Computed values

A two-dimensional structure of PbO (lead oxide) (both in-plane lattice constants changed by +1.5%) was studied in r2SCAN+rVV10+SOC, where its ionization potential (IP) equals 5.0 eV. Within rSCAN, a two-dimensional structure of SnSSe (remark: doubtful) is found to have an ionization potential (IP) of 6.7 eV. Within HSE06@PBE, a two-dimensional structure of PbZrBr6 (lead zirconium bromide) is found to have an ionization potential (IP) of 7.6 eV. A sheet of In2GaBi3S9 was studied in HSEsol (remark: doubtful), where its ionization potential (IP) equals 6.6 eV.